DFT results

We ran DFT-r2SCAN on V_O filled by two H in low-density amorphous InGaZnO4 (mass density 4.75 g/cm³) (site mean) (remark: a learned potential made the glass; not checked against measurements) and found that its lowest Em for one H jump from metal to metal, charge 0 is 0.65 eV. We ran DFT-HSE06 on a-In-Zn-O (In:Zn = 5:1) containing an H_i defect (average of 6 sites where the hydroxyl oxygen has 2 In and 1 Zn neighbors) (remark: a learned potential made the glass; not checked against measurements) and found that its lowest single-hop barrier, charge +1, proton hopping to another O is 0.64 eV.